orthorhombic Br1 S1 Sb1 [Pnma] by r2SCAN+D3(BJ) => electron band mass 0.40 m0
monoclinic O6 Si2 Zr1 [C2], on the lattice of GeSi2O6 by AM05 (remark: doubtful) => electron band mass 0.75 m0
FeGa3 [P42/mnm], +1.2% biaxial strain in the (001) plane by LDA => electron band mass 1.00 m0
delafossite ScCuO2 [R-3m], +2.25% shear strain between [11-20] and [1-100] by r2SCAN+D3(BJ) (remark: doubtful) => electron band mass 0.67 m0